| Crystal | Space group | Case | Method | Remark | Result |
|---|---|---|---|---|---|
| ZrHfO4 | I4_1md | antimony incorporated on the hafnium sublattice, substitution level 1/4 | PBEsol | - | calculated widest gap near the Fermi level 2.073 eV; calculated gap between filled and empty levels 0.160 eV |
| Si7Ge3Sn4 | P1 | neutral Ge vacancy (next to 3 Si and 1 Sn), 28-atom cell | r²SCAN | - | largest shift of a host atom 2.256 Å |
| NbScO4 | Cmcm | - | HSE06+BSE | - | binding energy of the lowest direct exciton 0.539 eV; reflectance at 589 nm 12.48 %; refractive index at 589 nm 2.093 |
| RhBiBr6 | - | neutral rhodium vacancy in a sheet, 32-atom host supercell | r²SCAN | - | net spin moment of the cell 3 μB; largest spin moment on one atom 0.230 μB |
| Zr5Sb3P | P6_3/mcm | neutral nitrogen interstitial, supercell size: 36 atoms, reference: pure elements | HSE06 | doubtful: it includes the strain energy of another functional's geometry | defect formation energy 0.64 eV |
| Ba4SeTe3 | Cmmm | - | HSEsol | - | hole mass (harmonic mean over directions) 0.416 m_e |
| PtHfSr | P4/nmm | (100) surface, 9.3 Å thick film | PBEsol | - | density of states within about 0.2 eV of the Fermi level 1.273 states/eV per atom |
| AlRuZr | Cmcm | (100) surface, 8.2 Å thick film | r2SCAN+SOC | - | density of states within about 0.2 eV of the Fermi level 0.570 states/eV per atom |